Calculated properties

1. Au2S (digold sulfide) (#129): r2SCAN+rVV10 real part of the dielectric function at 633 nm 8.8, imaginary part of the dielectric function at 633 nm 7.8